Calculated properties

Q: What does PBEsol give for the PtRu6 (11-20) surface [R-3m] (film 5.4 angstroms in thickness)?
A: The surface energy is 3.10 J/m².